Relaxed structures from a DFT study of (CH3)2NNH2 adsorbed on Rh(111) precovered with 2.5 Me-amd per nm²

They can include metastable forms and reference structures, such as a clean host or a free molecule. Learned potentials proposed many of the starting structures, and made any amorphous part.

A slab (C18H44N10Rh100), relaxed in rev-vdW-DF2 with the first 50 atoms held:
172
Lattice="13.4753 0 0 -6.7377 11.67 0 0 0 25" pbc="T T F"
Rh 0 1.556 6
Rh 2.695 1.556 6
Rh 5.39 1.556 6
Rh 8.085 1.556 6
Rh 10.78 1.556 6
Rh -1.347 3.89 6
Rh 1.348 3.89 6
Rh 4.043 3.89 6
Rh 6.738 3.89 6
Rh 9.433 3.89 6
Rh -2.695 6.224 6
Rh 0 6.224 6
Rh 2.695 6.224 6
Rh 5.39 6.224 6
Rh 8.085 6.224 6
Rh -4.043 8.558 6
Rh -1.347 8.558 6
Rh 1.348 8.558 6
Rh 4.043 8.558 6
Rh 6.738 8.558 6
Rh -5.39 10.892 6
Rh -2.695 10.892 6
Rh 0 10.892 6
Rh 2.695 10.892 6
Rh 5.39 10.892 6
Rh 1.348 0.778 8.2
Rh 4.043 0.778 8.2
Rh 6.738 0.778 8.2
Rh 9.433 0.778 8.2
Rh 12.128 0.778 8.2
Rh 0 3.112 8.2
Rh 2.695 3.112 8.2
Rh 5.39 3.112 8.2
Rh 8.085 3.112 8.2
Rh 10.78 3.112 8.2
Rh -1.347 5.446 8.2
Rh 1.348 5.446 8.2
Rh 4.043 5.446 8.2
Rh 6.738 5.446 8.2
Rh 9.433 5.446 8.2
Rh -2.695 7.78 8.2
Rh 0 7.78 8.2
Rh 2.695 7.78 8.2
Rh 5.39 7.78 8.2
Rh 8.085 7.78 8.2
Rh -4.043 10.114 8.2
Rh -1.347 10.114 8.2
Rh 1.348 10.114 8.2
Rh 4.043 10.114 8.2
Rh 6.738 10.114 8.2
Rh 5.391 0.001 10.349
Rh -0.003 4.667 10.342
Rh 2.693 9.336 10.344
Rh 2.692 0.007 10.361
Rh 8.087 0.017 10.376
Rh -1.336 2.324 10.369
Rh 1.348 2.31 10.431
Rh 4.042 2.34 10.351
Rh 6.739 2.316 10.405
Rh 9.438 2.329 10.376
Rh 2.69 4.678 10.369
Rh 5.397 4.674 10.365
Rh 8.097 4.655 10.363
Rh 10.766 4.666 10.375
Rh -4.047 7.015 10.37
Rh -1.348 7.018 10.383
Rh 1.362 6.992 10.374
Rh 4.042 7.001 10.375
Rh 6.719 6.991 10.368
Rh -5.378 9.33 10.37
Rh -2.692 9.332 10.359
Rh -0.014 9.326 10.375
Rh 5.391 9.343 10.365
Rh 4.058 11.663 10.367
Rh 6.738 11.665 10.382
Rh 10.778 1.56 12.495
Rh -1.342 3.907 12.501
Rh 1.333 3.897 12.514
Rh 4.042 3.892 12.476
Rh 6.726 3.898 12.501
Rh -2.69 6.209 12.509
Rh 0.001 6.219 12.512
Rh 8.075 6.227 12.493
Rh 1.351 8.566 12.508
Rh 4.029 8.575 12.503
Rh 6.739 8.555 12.492
Rh -5.382 10.887 12.506
Rh -2.698 10.876 12.469
Rh 0.008 10.883 12.502
Rh 2.693 10.877 12.507
Rh 5.39 1.548 12.583
Rh 2.712 1.562 12.636
Rh 9.434 3.902 12.641
Rh 5.381 6.214 12.643
Rh -4.043 8.556 12.639
Rh 5.385 10.889 12.635
Rh -0.02 1.549 12.686
Rh 8.101 1.573 12.659
Rh 2.7 6.217 12.66
Rh -1.36 8.56 12.671
N 4.855 1.257 14.626
H 4.991 0.24 14.746
N -0.472 1.469 14.72
N 8.339 1.706 14.711
N 9.338 3.813 14.694
N 5.214 6.069 14.69
N 2.887 6.202 14.716
H 7.479 8.377 14.749
N -3.925 8.622 14.696
N -1.595 8.725 14.723
N 5.452 10.955 14.684
N 3.421 1.548 14.797
H 0.126 3.468 14.817
H 9.844 5.842 14.782
H 7.295 5.945 14.784
H 0.81 6.388 14.819
H 5.022 8.909 14.783
H 0.651 11.527 14.825
H 3.91 3.59 14.856
H 0.488 8.794 14.878
H -3.805 11.202 15.108
C 12.472 0.408 15.346
H 5.411 1.768 15.331
C 8.92 2.73 15.352
C 6.425 5.758 15.434
C 4.054 6.096 15.357
C 8.298 8.64 15.439
C -2.771 8.728 15.361
C 4.961 9.801 15.429
C 7.977 0.522 15.478
C -0.338 2.714 15.472
C 3.33 2.861 15.45
H 2.283 3.178 15.46
C 9.821 4.965 15.451
C 1.66 6.226 15.501
C -0.393 8.867 15.533
C 2.782 0.5 15.612
H 1.704 0.708 15.635
H 6.471 4.687 15.724
H 3.899 9.915 15.722
H -1.318 3.119 15.784
H -2.623 4.823 15.826
H -5.414 9.643 15.845
H 2.125 11.605 15.796
H 1.475 5.269 16.028
H -0.342 9.849 16.043
H 1.657 7.042 16.245
H 9.163 5.214 16.304
H 6.54 6.375 16.343
H 8.284 7.906 16.265
H -0.318 8.081 16.306
H 5.562 9.6 16.337
H 7.377 0.757 16.38
H 0.295 2.602 16.375
H 3.726 2.801 16.487
H 3.205 0.486 16.638
C 12.198 0.459 16.837
C 9.089 2.658 16.857
C 4.098 5.991 16.87
C -2.772 8.854 16.872
H 4.541 11.582 17.083
H 12.091 1.484 17.203
H 9.321 1.636 17.18
H 9.897 3.312 17.202
H 4.72 5.14 17.184
H -2.081 9.643 17.201
H 3.107 5.865 17.311
H 4.551 6.897 17.305
H -2.428 7.915 17.339
H -3.763 9.086 17.27
H 8.165 2.967 17.377
H 6.281 11.654 17.402

A slab (C18H44N10Rh100), relaxed in rev-vdW-DF2 with the first 50 atoms held:
172
Lattice="13.4753 0 0 -6.7377 11.67 0 0 0 25" pbc="T T F"
Rh 0 1.556 6
Rh 2.695 1.556 6
Rh 5.39 1.556 6
Rh 8.085 1.556 6
Rh 10.78 1.556 6
Rh -1.347 3.89 6
Rh 1.348 3.89 6
Rh 4.043 3.89 6
Rh 6.738 3.89 6
Rh 9.433 3.89 6
Rh -2.695 6.224 6
Rh 0 6.224 6
Rh 2.695 6.224 6
Rh 5.39 6.224 6
Rh 8.085 6.224 6
Rh -4.043 8.558 6
Rh -1.347 8.558 6
Rh 1.348 8.558 6
Rh 4.043 8.558 6
Rh 6.738 8.558 6
Rh -5.39 10.892 6
Rh -2.695 10.892 6
Rh 0 10.892 6
Rh 2.695 10.892 6
Rh 5.39 10.892 6
Rh 1.348 0.778 8.2
Rh 4.043 0.778 8.2
Rh 6.738 0.778 8.2
Rh 9.433 0.778 8.2
Rh 12.128 0.778 8.2
Rh 0 3.112 8.2
Rh 2.695 3.112 8.2
Rh 5.39 3.112 8.2
Rh 8.085 3.112 8.2
Rh 10.78 3.112 8.2
Rh -1.347 5.446 8.2
Rh 1.348 5.446 8.2
Rh 4.043 5.446 8.2
Rh 6.738 5.446 8.2
Rh 9.433 5.446 8.2
Rh -2.695 7.78 8.2
Rh 0 7.78 8.2
Rh 2.695 7.78 8.2
Rh 5.39 7.78 8.2
Rh 8.085 7.78 8.2
Rh -4.043 10.114 8.2
Rh -1.347 10.114 8.2
Rh 1.348 10.114 8.2
Rh 4.043 10.114 8.2
Rh 6.738 10.114 8.2
Rh 5.392 0.009 10.34
Rh 10.783 0.003 10.338
Rh -4.037 7.002 10.338
Rh 8.088 0.028 10.382
Rh -1.333 2.326 10.367
Rh 1.33 2.325 10.372
Rh 4.035 2.334 10.361
Rh 9.436 2.343 10.374
Rh 6.753 2.354 10.412
Rh -0.001 4.682 10.363
Rh 2.704 4.661 10.359
Rh 5.392 4.662 10.371
Rh 8.098 4.657 10.376
Rh 10.775 4.662 10.37
Rh -1.339 7.001 10.375
Rh 1.347 6.991 10.369
Rh 4.066 7.004 10.42
Rh 6.732 6.998 10.356
Rh -5.388 9.346 10.378
Rh -2.671 9.324 10.379
Rh -0.005 9.335 10.368
Rh 2.696 9.329 10.361
Rh 5.382 9.328 10.371
Rh -4.053 11.656 10.371
Rh 6.74 11.661 10.369
Rh 2.709 1.534 12.497
Rh 5.383 1.532 12.511
Rh 10.788 1.538 12.493
Rh -1.34 3.884 12.491
Rh 1.33 3.886 12.493
Rh -2.7 6.227 12.506
Rh 2.682 6.224 12.504
Rh 8.121 6.258 12.482
Rh 6.734 8.548 12.508
Rh -4.034 8.552 12.508
Rh 1.36 8.575 12.49
Rh -2.676 10.891 12.507
Rh 0.004 10.905 12.506
Rh 2.7 10.911 12.5
Rh 5.368 10.882 12.499
Rh 0.007 1.523 12.644
Rh 4.001 3.848 12.603
Rh 6.706 3.922 12.586
Rh 9.447 3.897 12.636
Rh 0.009 6.229 12.639
Rh 5.374 6.185 12.628
Rh -5.386 10.874 12.64
Rh 8.092 1.58 12.668
Rh -1.319 8.557 12.677
Rh 4.028 8.578 12.674
N 5.984 5.147 14.48
N 4.115 3.776 14.642
H 7.624 6.48 14.594
N -0.045 1.247 14.681
N 8.158 1.851 14.712
N 9.483 3.77 14.684
N 0 6.355 14.69
N -1.039 8.443 14.726
N -5.475 10.991 14.694
H 2.393 2.594 14.765
H -1.227 2.953 14.776
H 0.749 4.409 14.774
H -3.162 5.689 14.799
H -4.181 9.354 14.783
H 6.629 0.448 14.859
H 4.252 6.696 14.947
N 3.861 8.639 14.901
H -1.954 10.317 14.861
H 2.68 7.048 14.954
H 1.821 9.192 15.004
H 5.95 8.447 15.097
H 2.987 10.545 15.06
C 5.128 4.378 15.231
H 5.324 10.108 15.183
C 0.544 0.241 15.339
C 8.906 2.762 15.346
C 7.005 5.849 15.265
C -0.942 2.114 15.428
C 3.232 2.903 15.41
C 10.212 4.788 15.433
N 3.566 7.305 15.431
C -0.449 7.423 15.358
C 2.791 9.519 15.413
C 7.367 0.93 15.518
C 0.583 5.26 15.455
C 5.138 9.071 15.496
C -1.451 9.594 15.522
C -4.809 9.95 15.466
H 11.598 1.59 15.709
H 3.756 1.984 15.732
H -2.242 4.47 15.704
H 7.682 5.15 15.773
H 1.56 5.52 15.905
H 7.951 9.251 15.94
H 7.977 0.128 15.976
H 6.555 6.524 16.016
H -0.59 10.112 15.983
H -4.152 10.368 16.248
H 6.813 1.448 16.324
H -0.476 2.528 16.341
H 2.81 3.414 16.294
H -0.083 4.917 16.268
H -2.159 9.312 16.32
H 9.688 5.094 16.357
H 2.777 9.474 16.52
H 5.084 8.987 16.599
C 5.347 4.254 16.718
C 0.366 0.171 16.843
C 9.117 2.632 16.843
H 6.407 4.096 16.95
C -0.265 7.447 16.863
H 12.775 0.237 17.108
H 10.095 3.034 17.135
H 4.778 3.423 17.145
H 0.747 7.114 17.133
H 9.075 1.581 17.153
H 5.036 5.182 17.228
H 0.874 1.016 17.336
H -0.416 8.442 17.288
H -5.977 10.914 17.267
H 8.352 3.176 17.422
H -0.976 6.759 17.351

A slab (C18H44N10Rh100), relaxed in rev-vdW-DF2 with the first 50 atoms held:
172
Lattice="13.4753 0 0 -6.7377 11.67 0 0 0 25" pbc="T T F"
Rh 0 1.556 6
Rh 2.695 1.556 6
Rh 5.39 1.556 6
Rh 8.085 1.556 6
Rh 10.78 1.556 6
Rh -1.347 3.89 6
Rh 1.348 3.89 6
Rh 4.043 3.89 6
Rh 6.738 3.89 6
Rh 9.433 3.89 6
Rh -2.695 6.224 6
Rh 0 6.224 6
Rh 2.695 6.224 6
Rh 5.39 6.224 6
Rh 8.085 6.224 6
Rh -4.043 8.558 6
Rh -1.347 8.558 6
Rh 1.348 8.558 6
Rh 4.043 8.558 6
Rh 6.738 8.558 6
Rh -5.39 10.892 6
Rh -2.695 10.892 6
Rh 0 10.892 6
Rh 2.695 10.892 6
Rh 5.39 10.892 6
Rh 1.348 0.778 8.2
Rh 4.043 0.778 8.2
Rh 6.738 0.778 8.2
Rh 9.433 0.778 8.2
Rh 12.128 0.778 8.2
Rh 0 3.112 8.2
Rh 2.695 3.112 8.2
Rh 5.39 3.112 8.2
Rh 8.085 3.112 8.2
Rh 10.78 3.112 8.2
Rh -1.347 5.446 8.2
Rh 1.348 5.446 8.2
Rh 4.043 5.446 8.2
Rh 6.738 5.446 8.2
Rh 9.433 5.446 8.2
Rh -2.695 7.78 8.2
Rh 0 7.78 8.2
Rh 2.695 7.78 8.2
Rh 5.39 7.78 8.2
Rh 8.085 7.78 8.2
Rh -4.043 10.114 8.2
Rh -1.347 10.114 8.2
Rh 1.348 10.114 8.2
Rh 4.043 10.114 8.2
Rh 6.738 10.114 8.2
Rh 5.391 0.001 10.349
Rh -0.003 4.667 10.342
Rh 2.693 9.336 10.344
Rh 2.692 0.006 10.361
Rh 8.087 0.017 10.376
Rh -1.336 2.324 10.369
Rh 1.347 2.31 10.431
Rh 4.041 2.34 10.351
Rh 6.739 2.316 10.405
Rh 9.438 2.329 10.376
Rh 2.69 4.677 10.369
Rh 5.397 4.674 10.365
Rh 8.097 4.655 10.363
Rh 10.766 4.666 10.375
Rh -4.047 7.015 10.37
Rh -1.348 7.017 10.383
Rh 1.362 6.992 10.374
Rh 4.042 7.001 10.375
Rh 6.719 6.991 10.368
Rh -5.377 9.329 10.37
Rh -2.692 9.332 10.359
Rh -0.014 9.326 10.375
Rh 5.391 9.343 10.365
Rh 4.058 11.663 10.367
Rh 6.738 11.665 10.382
Rh 10.778 1.559 12.495
Rh -1.341 3.907 12.501
Rh 1.334 3.896 12.514
Rh 4.042 3.892 12.476
Rh 6.727 3.897 12.501
Rh -2.69 6.208 12.509
Rh 0.002 6.219 12.511
Rh 8.075 6.227 12.493
Rh 1.351 8.566 12.508
Rh 4.029 8.574 12.503
Rh 6.739 8.554 12.492
Rh -5.381 10.887 12.506
Rh -2.698 10.875 12.469
Rh 0.008 10.883 12.502
Rh 2.693 10.877 12.507
Rh 5.39 1.548 12.584
Rh 2.712 1.561 12.636
Rh 9.434 3.902 12.64
Rh 5.381 6.213 12.643
Rh -4.043 8.556 12.639
Rh 5.385 10.888 12.634
Rh -0.02 1.548 12.688
Rh 8.101 1.573 12.659
Rh 2.7 6.217 12.661
Rh -1.36 8.56 12.671
N 4.854 1.26 14.627
H 4.991 0.244 14.749
N -0.475 1.465 14.723
N 8.341 1.705 14.711
N 9.342 3.812 14.693
N 5.215 6.067 14.69
N 2.889 6.201 14.717
H 7.479 8.37 14.75
N -3.925 8.621 14.695
N -1.595 8.724 14.723
N 5.457 10.948 14.683
N 3.419 1.548 14.795
H 0.062 3.482 14.807
H 9.845 5.841 14.783
H 7.296 5.938 14.784
H 0.811 6.383 14.82
H 4.995 8.908 14.773
H 0.644 11.531 14.828
H 3.906 3.59 14.855
H 0.488 8.786 14.878
H -3.805 11.202 15.108
C 12.483 0.397 15.349
H 5.407 1.774 15.331
C 8.927 2.727 15.351
C 3.322 2.862 15.446
H 2.275 3.179 15.447
C 6.426 5.754 15.434
C 4.055 6.095 15.357
C 8.298 8.637 15.439
C -2.772 8.728 15.361
C 4.959 9.796 15.427
C 7.978 0.522 15.478
C -0.355 2.711 15.476
C 9.828 4.962 15.45
C 1.661 6.222 15.502
C -0.393 8.863 15.533
C 2.782 0.5 15.611
H 1.703 0.706 15.634
H 6.47 4.683 15.725
H 3.904 9.925 15.738
H -1.335 3.081 15.826
H -2.612 4.821 15.817
H -5.417 9.642 15.841
H 2.124 11.6 15.789
H 1.478 5.265 16.029
H -0.338 9.846 16.04
H 1.657 7.038 16.245
H 9.176 5.207 16.309
H 6.543 6.372 16.342
H 8.287 7.906 16.267
H -0.321 8.079 16.308
H 5.569 9.577 16.323
H 7.384 0.758 16.384
H 0.316 2.619 16.354
H 3.711 2.804 16.486
H 3.204 0.487 16.637
C 12.23 0.423 16.844
C 9.108 2.649 16.855
C 4.1 5.992 16.87
C -2.774 8.855 16.872
H 4.519 11.643 17.08
H 9.342 1.626 17.171
H 9.919 3.301 17.195
H 4.717 5.137 17.185
H -2.07 9.632 17.203
H 12.246 1.436 17.256
H 3.109 5.874 17.313
H 4.561 6.895 17.303
H -2.451 7.911 17.341
H -3.763 9.107 17.266
H 8.189 2.957 17.384
H 6.257 11.5 17.376

A slab (C18H44N10Rh100), relaxed in rev-vdW-DF2 with the first 50 atoms held:
172
Lattice="13.4753 0 0 -6.7377 11.67 0 0 0 25" pbc="T T F"
Rh 0 1.556 6
Rh 2.695 1.556 6
Rh 5.39 1.556 6
Rh 8.085 1.556 6
Rh 10.78 1.556 6
Rh -1.347 3.89 6
Rh 1.348 3.89 6
Rh 4.043 3.89 6
Rh 6.738 3.89 6
Rh 9.433 3.89 6
Rh -2.695 6.224 6
Rh 0 6.224 6
Rh 2.695 6.224 6
Rh 5.39 6.224 6
Rh 8.085 6.224 6
Rh -4.043 8.558 6
Rh -1.347 8.558 6
Rh 1.348 8.558 6
Rh 4.043 8.558 6
Rh 6.738 8.558 6
Rh -5.39 10.892 6
Rh -2.695 10.892 6
Rh 0 10.892 6
Rh 2.695 10.892 6
Rh 5.39 10.892 6
Rh 1.348 0.778 8.2
Rh 4.043 0.778 8.2
Rh 6.738 0.778 8.2
Rh 9.433 0.778 8.2
Rh 12.128 0.778 8.2
Rh 0 3.112 8.2
Rh 2.695 3.112 8.2
Rh 5.39 3.112 8.2
Rh 8.085 3.112 8.2
Rh 10.78 3.112 8.2
Rh -1.347 5.446 8.2
Rh 1.348 5.446 8.2
Rh 4.043 5.446 8.2
Rh 6.738 5.446 8.2
Rh 9.433 5.446 8.2
Rh -2.695 7.78 8.2
Rh 0 7.78 8.2
Rh 2.695 7.78 8.2
Rh 5.39 7.78 8.2
Rh 8.085 7.78 8.2
Rh -4.043 10.114 8.2
Rh -1.347 10.114 8.2
Rh 1.348 10.114 8.2
Rh 4.043 10.114 8.2
Rh 6.738 10.114 8.2
Rh 8.088 4.663 10.339
Rh 1.346 6.998 10.334
Rh -1.355 11.664 10.342
Rh 2.692 0.006 10.362
Rh 8.085 0.005 10.371
Rh 10.789 0.005 10.37
Rh 6.76 2.319 10.378
Rh 9.438 2.328 10.375
Rh 12.114 2.326 10.362
Rh 1.347 2.353 10.373
Rh 4.05 2.35 10.373
Rh -2.693 4.675 10.368
Rh 0.015 4.659 10.365
Rh 2.703 4.668 10.366
Rh 5.382 4.659 10.376
Rh -4.026 6.995 10.38
Rh -1.354 6.996 10.376
Rh 4.045 7.013 10.368
Rh 6.739 7.007 10.356
Rh -5.384 9.337 10.371
Rh -2.704 9.313 10.415
Rh -0.02 9.322 10.376
Rh 2.703 9.339 10.362
Rh 5.402 9.314 10.425
Rh -6.728 11.664 10.361
Rh 5.4 1.542 12.509
Rh -0.007 1.572 12.492
Rh 2.721 1.556 12.498
Rh -1.339 3.886 12.486
Rh 6.746 3.886 12.509
Rh 9.426 3.894 12.505
Rh 0.022 6.224 12.491
Rh 2.691 6.244 12.492
Rh 5.398 6.233 12.505
Rh 8.076 6.174 12.483
Rh 1.336 8.549 12.492
Rh -2.676 10.91 12.514
Rh -0.009 10.884 12.507
Rh 2.686 10.868 12.497
Rh 5.384 10.902 12.507
Rh 10.777 1.544 12.637
Rh 1.376 3.899 12.644
Rh 4.057 3.899 12.646
Rh -2.689 6.214 12.642
Rh -4.087 8.573 12.594
Rh 6.761 8.589 12.632
Rh -5.375 10.95 12.604
Rh 8.098 1.534 12.671
Rh -1.366 8.538 12.661
Rh 4.019 8.561 12.679
N 8.012 8.584 14.469
H 7.85 6.472 14.584
N -5.254 10.892 14.641
H 1.748 1.297 14.738
N 8.33 1.364 14.716
N 10.659 1.491 14.691
H -0.75 1.773 14.742
N 3.9 3.958 14.702
N 1.575 4.085 14.683
H 10.42 4.225 14.748
N -2.504 6.243 14.692
N -1.485 8.342 14.709
H 5.963 3.649 14.803
H -0.501 4.162 14.788
H -0.436 10.136 14.805
H 6.249 1.214 14.874
H 5.308 7.133 14.886
N 3.855 8.484 14.909
H 3.833 6.497 14.974
H 1.877 7.734 14.984
H 2.035 9.51 15.12
H 5.66 9.544 15.159
C -5.285 9.716 15.23
H 4.175 10.53 15.193
C 2.739 4.114 15.343
C 7.948 7.349 15.258
C 1.804 0.423 15.409
C 9.506 1.36 15.354
C 11.908 1.525 15.441
C 0.364 4.403 15.423
C 10.522 5.076 15.444
N 4.419 7.231 15.415
C -1.997 7.289 15.355
C 2.473 8.549 15.427
C 7.134 1.161 15.525
C 5.131 3.897 15.482
C -0.994 9.472 15.485
C 4.626 9.583 15.523
H 0.299 5.484 15.659
H 2.831 0.38 15.815
H 12.16 0.55 15.9
H 9.53 5.225 15.913
H 8.86 7.2 15.852
H 7.076 7.332 15.936
H -1.817 10.075 15.918
H 7.126 0.171 16.016
H 5.377 4.862 15.964
H 1.09 0.593 16.235
H 11.903 2.297 16.231
H -2.24 4.777 16.232
H 7.032 1.932 16.309
H 5.087 3.115 16.26
H -0.308 9.168 16.297
H 0.274 3.825 16.361
H 2.491 8.456 16.531
H 4.593 9.488 16.626
C -5.123 9.584 16.724
C 2.713 4.344 16.841
C 9.504 1.188 16.86
C -1.978 7.27 16.872
H -4.237 8.979 16.969
H 8.923 0.298 17.144
H 2.076 5.207 17.085
H 3.707 4.542 17.248
H -1.025 6.855 17.244
H 7.485 9.072 17.168
H -5.012 10.556 17.211
H 10.51 1.077 17.27
H -2.786 6.652 17.28
H -2.077 8.279 17.289
H 9.026 2.051 17.352
H 2.291 3.47 17.365
